Computed values

When one Cu interstitial in porous carbon-doped oxide (SiCOH) with a methyl-to-Si ratio of 2/3 (averaged over cells with only the lowest-energy site of each counted) is calculated with PBEsol on r2SCAN geometries (remark: not checked against measurements; the glass is a bond-switching model), the transition level (-/+) above E_v is 3.71 eV.
When the gas-phase dissociation GeH2MeCl → GeH2Cl + CH3 is calculated with r2SCAN-D4//ωB97X-D3(BJ) (remark: not checked against measurements), the dissociation energy at 0 K is 3.11 eV.